Calculated properties

We ran r2SCAN+rVV10 shifted to the HSE06 gap on monoclinic LiCrP2Se6 [C2] and found that its theoretical E_onset − Eg is 0.22 eV, its photon energy at which the direct absorption coefficient reaches 10 μm⁻¹ is 2.56 eV, its direct-transition absorption coefficient α(589 nm) is 0.00 per μm and its theoretical maximum power conversion efficiency of a 0.5 μm thick solar cell from direct absorption is 14.5 %. We ran r2SCAN+rVV10 shifted to the HSE06 gap on LaMnInSe3 [P21/m] and found that its theoretical E_onset − Eg is 0.43 eV, its photon energy at which the direct absorption coefficient reaches 10 μm⁻¹ is 2.76 eV, its direct-transition absorption coefficient α(589 nm) is 0.11 per μm and its theoretical maximum power conversion efficiency of a 0.5 μm thick solar cell from direct absorption is 13.4 %. When double perovskite LiLa2RuO6 is calculated with r2SCAN shifted to the HSE06 gap, the theoretical E_onset − Eg is 0.27 eV, the photon energy at which the direct absorption coefficient reaches 10 μm⁻¹ is 2.96 eV, the direct-transition absorption coefficient α(589 nm) is 0.00 per μm and the theoretical maximum power conversion efficiency of a 0.5 μm thick solar cell from direct absorption is 6.8 %. We ran r2SCAN shifted to the HSE06 gap on KV5Se8 [Cm] and found that its theoretical E_onset − Eg is 0.06 eV, its photon energy at which the direct absorption coefficient reaches 10 μm⁻¹ is 1.16 eV, its direct-transition absorption coefficient α(589 nm) is 29 per μm and its theoretical maximum power conversion efficiency of a 0.5 μm thick solar cell from direct absorption is 27.3 %. When monoclinic Sr5InS6 [C2/m] is calculated with r2SCAN+rVV10 shifted to the HSE06 gap, the theoretical E_onset − Eg is 0.08 eV, the photon energy at which the direct absorption coefficient reaches 10 μm⁻¹ is 0.82 eV, the direct-transition absorption coefficient α(589 nm) is 0.52 per μm and the theoretical maximum power conversion efficiency of a 0.5 μm thick solar cell from direct absorption is 6.0 %. When Li3Sc2NpSe6 [C2/m] is calculated with r2SCAN shifted to the HSE06 gap, the theoretical E_onset − Eg is 0.18 eV, the photon energy at which the direct absorption coefficient reaches 10 μm⁻¹ is 2.13 eV, the direct-transition absorption coefficient α(589 nm) is 9.2 per μm and the theoretical maximum power conversion efficiency of a 0.5 μm thick solar cell from direct absorption is 24.3 %. We ran r2SCAN+U shifted to the HSE06 gap on clinopyroxene NaMnGe2O6 and found that its theoretical E_onset − Eg is 0.19 eV, its photon energy at which the direct absorption coefficient reaches 10 μm⁻¹ is 3.69 eV, its direct-transition absorption coefficient α(589 nm) is 0.00 per μm and its theoretical maximum power conversion efficiency of a 0.5 μm thick solar cell from direct absorption is 5.7 %. When CsAuPuS3 [Cmcm] is calculated with r2SCAN+rVV10 shifted to the HSE06 gap, the theoretical E_onset − Eg is 0.20 eV, the photon energy at which the direct absorption coefficient reaches 10 μm⁻¹ is 1.62 eV, the direct-transition absorption coefficient α(589 nm) is 27 per μm and the theoretical maximum power conversion efficiency of a 0.5 μm thick solar cell from direct absorption is 27.3 %. When Rb3SmBi2Te6 [C2/m] is calculated with r2SCAN+rVV10 shifted to the HSE06 gap (remark: 4f levels left out), the theoretical E_onset − Eg is 0.15 eV, the photon energy at which the direct absorption coefficient reaches 10 μm⁻¹ is 2.53 eV, the direct-transition absorption coefficient α(589 nm) is 0.00 per μm and the theoretical maximum power conversion efficiency of a 0.5 μm thick solar cell from direct absorption is 12.2 %. When Te2Se [Pnnm] is calculated with r2SCAN+rVV10 shifted to the HSE06 gap, the theoretical E_onset − Eg is 0.52 eV, the photon energy at which the direct absorption coefficient reaches 10 μm⁻¹ is 1.42 eV, the direct-transition absorption coefficient α(589 nm) is 68 per μm and the theoretical maximum power conversion efficiency of a 0.5 μm thick solar cell from direct absorption is 11.9 %. When tetragonal AgPdGaF6 [P42nm] is calculated with r2SCAN shifted to the HSE06 gap, the theoretical E_onset − Eg is 0.02 eV, the photon energy at which the direct absorption coefficient reaches 10 μm⁻¹ is 2.67 eV, the direct-transition absorption coefficient α(589 nm) is 0.00 per μm and the theoretical maximum power conversion efficiency of a 0.5 μm thick solar cell from direct absorption is 8.0 %. When Cs2CuBr5 [I4mm] is calculated with r2SCAN+rVV10 shifted to the HSE06 gap, the theoretical E_onset − Eg is 0.21 eV, the photon energy at which the direct absorption coefficient reaches 10 μm⁻¹ is 1.17 eV, the direct-transition absorption coefficient α(589 nm) is 41 per μm and the theoretical maximum power conversion efficiency of a 0.5 μm thick solar cell from direct absorption is 23.5 %.